1. Fe2Co3Si (space group P-3m1), elements: metals: r²SCAN ΔE for the lowest-energy site swap of two unlike atoms 0.32 eV
2. Sr3Pt2Cu (space group Pnma, no. 62): r²SCAN ΔE for the lowest-energy site swap of two unlike atoms 0.49 eV